Crystal, Symmetry, Case, Method, Remark, Result
dissociation of adsorbed CHCHCHCHCCHCH into adsorbed CHCHCCHCHCHC and H on Rh(100), -, -, rev-vdW-DF2, not checked against measurements, reaction energy (each species adsorbed separately) -0.17 eV
amorphous HfO2 on amorphous InGaZn4O7, -, "O atom (bonded to 1 H at 1.00 Å, 2 Zn at 2.04 to 2.05 Å and 1 In at 2.14 Å; bonded to the added H; 2.2 Å into the amorphous InGaZn4O7 from the interface) at an O vacancy with added 2 H (charge +4; 2.0 Å into the amorphous InGaZn4O7 from the interface) in a stack", HSE06 hybrid DFT, one small model of the interface; includes a wider rearrangement of the stack; the passivant doesn't stay bonded at the defect, intrinsic-atomic-orbital (IAO) charge of O (ground state) -0.95 e
RuAl, Pm-3m, "randomly placed Zn atoms on Ru sites, 11.8 per 100 lattice sites, or 24% of the Ru sites, atoms at rest, averaged over directions", LDA + Kubo-Greenwood on PBEsol geometries, -, residual resistivity 96.7 μΩ cm; residual resistivity per defect concentration 8.2 μΩ cm per % of sites
SiO2(101) surface (α-cristobalite) bearing 4.9 OH/nm² as single silanols, -, "reaction O-Co(iPr-amd)* + H2 → O-CoH* + HiPr-amd (co-reactant's ligand exchange; following O-H* + Co(iPr-amd)2 → O-Co(iPr-amd)* + HiPr-amd; the grafted Co is bonded to one O and one OH of the surface; iPr-amd = N,N'-diisopropylacetamidinato), 1.63 nm² cell", HSE06-D3(BJ)//r2SCAN+rVV10, r2SCAN+rVV10 missed its lab check on barriers; the reference surface isn't in its lowest form; the reference surface relaxed to a lower form, "activation barrier (from the adsorbed state) 0.58 eV; transition-state energy (relative to the separated reactants) 0.50 eV; reverse barrier (from the adsorbed products) 0.63 eV; overall barrier (largest rise from any state to a later one, desorption included) 1.74 eV"
amorphous indium zinc oxide with an atomic In:Zn ratio of 2:1, -, "O atom (bonded to 2 In and 2 Zn at 1.89 to 2.18 Å), defect-free, quenched sample 5", HSE06 on r2SCAN geometries, "such values missed their lab check; a learned potential made the glass; the sign means little, as η is near 1", quadrupole coupling C_Q of ¹⁷O 1.88 MHz
isolated O atom adsorbed on the bare (101) facet of anatase TiO2, -, -, rev-vdW-DF2, the same calculation in r2SCAN+rVV10 missed its lab check on barriers, hopping diffusion barrier in the second easiest direction 1.339 eV
glassy InGaZnO4, -, "O atom (bonded to 3 In; 2.41 Å from the defect) at interstitial H (charge +1; as a hydroxyl; nearest metals In at 2.5 Å, Zn at 2.5 Å, Zn at 2.5 Å, Ga at 2.8 Å and Zn at 3.1 Å)", HSE06 on r2SCAN geometries, such values missed their lab check; a learned potential made the glass, quadrupole coupling C_Q of ¹⁷O 5.16 MHz
gaseous As(SMe)3⁻, -, "doublet, anion of: tris(methanethiolato)arsine", ωB97X-D3(BJ), -, shortest As-S distance (center to ligand) 2.237 Å; longest As-S distance (center to ligand) 2.849 Å; smallest S-As-S angle 97 degrees; largest S-As-S angle 101 degrees
"Hf0.5Zr0.5O2:(Sr,Nb) in the polar Pca2₁ phase, on 6.25% and 12.5% of cation sites respectively", -, "stress-free, one quasi-random Hf13Zr13Nb4Sr2O64 cell, uniform polarization reversal with the polar and spacer layers swapping roles", DFT (PBEsol), not checked against measurements, "energy of the reversed state relative to the start, with the dopants left in place 5.3 meV per formula unit; spontaneous polarization (half the charge switched along c) 51.4 μC/cm²"
amorphous phase of In-Ga-Zn-O with 3:1:1 cation stoichiometry, -, "In atom (with a share of the trapped electrons; neighbours O at 2.13, 2.13, 2.28 and 2.31 Å; nearest metal In at 2.91 Å; 1.91 Å from the defect) at an O vacancy with one H 3.4 Å away (charge -1; as H on metal; the missing O was bonded to 2 In, 1 Ga and 1 Zn; the metals nearest to the vacant site are In at 1.9 Å, In at 1.9 Å, In at 2.5 Å, Zn at 2.5 Å and Ga at 3.3 Å)", r2SCAN meta-GGA, "a learned potential made the glass; metals trap two of the electrons, and in HSE06 such forms are almost never as stable as charge +1", gain of s electrons in the atom's sphere (relative to the same atom without the defect) 0.13
amorphous gallium zinc oxide with an atomic Ga:Zn ratio of 2:1, -, "Zn atom (bonded to 4 O; 2.81 Å from the defect) at interstitial H (charge -1; as H on metal; nearest metals Ga at 1.6 Å, Zn at 2.1 Å, Zn at 2.8 Å, Ga at 2.9 Å and Zn at 3.5 Å)", HSE06 on r2SCAN geometries, such values missed their lab check; a learned potential made the glass; usually not the lowest form at this charge; includes a lasting rearrangement of the glass, quadrupole coupling C_Q of ⁶⁷Zn -14.7 MHz
"hydroxylated m-HfO2(-111) with 2.3 terminal OH, 2.3 bridging OH and 2.3 H2O per nm²", -, "surface O atom (bonded to 2 H and Hf; donating an H bond to O; 0.3 Å above the adsorbate-free surface's top heavy atom; one of 2 alike) beside intact adsorbed hexafluoroacetylacetone (enol), coverage 0.76 per nm²", r2SCAN on r2SCAN+rVV10 geometries, "at best metastable, as a reacted form is lower; a bond of the surface opens", "Bader charge of O (ground state) -1.32 e; Bader charge of O (with the core hole, counting its charge) -0.88 e"